Simulation summary

| Crystal | Space group | Functional | Enthalpy of formation [eV per atom] |
|---|---|---|---|
| LaYSbTe | #160 | MACE-MPA-0 (machine-learned potential) | -1.40 |
| Ru2Ni3Ag | P4/mmm | GGA-PBEsol | 0.18 |
| TaNb₂Au₆In₃ | #65 | PET-OMAD-S (machine-learned potential) | -0.11 |
| LaZnCu4 | F-43m | PET-OMat-S (machine-learned potential) | -0.18 |